Computed values

| compound | symmetry | theory | result |
|---|---|---|---|
| cubic Ti$_{6}$AuSn | Pm$\bar{3}$ | DFT (r2SCAN) | field gradient Vzz (Ti) -2.60 ×10²¹ V/m²; field gradient's asymmetry (Ti) 0.83; quadrupole coupling size (Ti) 15.5 MHz; highest NQR line (Ti) 3.08 MHz; field gradient Vzz (Sn) -0.32 ×10²¹ V/m²; field gradient's asymmetry (Sn) 0.55 |
| rhombohedral La$_{2}$Mn$_{2}$Co$_{15}$ | R$\bar{3}$m | DFT (r2SCAN) | mean Bader basin volume (La) 19.3 Å³; mean Bader basin volume (Mn) 11.2 Å³; mean Bader basin volume (Co) 12.9 Å³ |
| rhombohedral Ba$_{4}$N$_{2}$HI | R$\bar{3}$m | r²SCAN+rVV10 | electron effective mass 0.77 electron masses |
| SrAgScTe3 | Pnma | r²SCAN+rVV10 | volume 29.0 Å³ per atom |
| tetragonal V$_{2}$Ir$_{9}$Zn | P4/mmm | DFT (r2SCAN) | volume 13.9 Å³ per atom |
| orthorhombic BaSr$_{5}$In$_{6}$ | Cmmm | DFT (r2SCAN) | mean Bader basin volume (Ba) 30.4 Å³; mean Bader basin volume (Sr) 22.1 Å³; mean Bader basin volume (In) 45.1 Å³ |
| monoclinic Hf$_{4}$NSe$_{5}$ | C2/m | DFT (r2SCAN) | bulk modulus 70 GPa |
| orthorhombic Ca$_{2}$Pd$_{5}$Au$_{4}$ | Fmmm | DFT (r2SCAN) | absorption of a small sphere in water (400 to 700 nm) 20 μm²/μm³; absorption of a small sphere in water (700 to 1350 nm) 5.7 μm²/μm³ |